With DFT-r2SCAN, we obtain for ScInTe₂ [R3m, no. 160] a calculated bandgap of 0.00 eV.
With DFT-PBEsol, we obtain for Sc₂AlGaN₄ [Pm, no. 6] (superlattice, 1/1 stacking) a k at 193 nm of 1.904 and a long-wavelength index of refraction (isotropic average) of 2.491.
With rigid-ion Morse (force field), we obtain for SrLiCuO₂ [P4̄m2, no. 115] (superlattice, 2/2 stacking) (remark: doubtful: it relaxed to a cell whose proportions differ from the given one's by over 8%) a mean atomic volume of 13.8 Å³ per atom.
With BEEF-vdW, we obtain for Ce2Se2BrCl [P-4m2] (1 + 1 superlattice) a calculated bandgap of 0.00 eV.